NiPt2Fe in I-4m2, tetragonal by PBEsol -> formation energy per atom -0.1 eV/atom
InGa4AlAs5N in P3 by r²SCAN -> formation energy per atom -0.4 eV/atom
Hg4Si3GeS4 in Cm, monoclinic by PET-OMAD-S (machine-learned potential) -> formation energy per atom -0.1 eV/atom
RhSbO4 in P21/c by HSE06 -> formation energy per atom -1.2 eV/atom
MgGeF4 in P1, triclinic by r2SCAN+rVV10 (remark: doubtful: it includes the strain energy of another functional's geometry) -> formation energy per atom -3.0 eV/atom
Y2Sb in P4/nmm, tetragonal by PBEsol -> formation energy per atom -0.9 eV/atom
Al4Ni3Rh in P4/mmm, tetragonal by r²SCAN -> formation energy per atom -0.8 eV/atom
Ta2Co2AlSb in I-42d by optPBE-vdW (remark: doubtful: it includes the strain energy of another functional's geometry) -> formation energy per atom -0.4 eV/atom
C16N8H48BrCl3 in P1 by LDA (remark: doubtful: it includes the strain energy of another functional's geometry) -> formation energy per atom -0.5 eV/atom
Bi2In2Ba2P in C2/m, monoclinic by HSE06 (remark: doubtful: it includes the strain energy of another functional's geometry) -> formation energy per atom -0.7 eV/atom
Ni5MgTe6 in P-31m, trigonal by r²SCAN -> formation energy per atom -0.2 eV/atom
Lu3Li3Se5S in Cm, monoclinic by PET-MAD-S 1.6 (machine-learned potential) -> formation energy per atom -2.0 eV/atom
Sb3AsS6 in P2_1/m, monoclinic, nanosheet, 1L by r2SCAN+D3(BJ) (remark: doubtful: it includes the strain energy of another functional's geometry) -> formation energy per atom -0.2 eV/atom
Co6W7 in R-3m, rhombohedral by r2SCAN+rVV10 (remark: doubtful: it includes the strain energy of another functional's geometry) -> formation energy per atom 0.1 eV/atom
PdAg2F4 in P2_1/c, monoclinic by r²SCAN (remark: doubtful: it includes the strain energy of another functional's geometry) -> formation energy per atom -1.3 eV/atom
Ge3As2Sb in C2/m, monoclinic by rev-vdW-DF2 -> formation energy per atom 0.0 eV/atom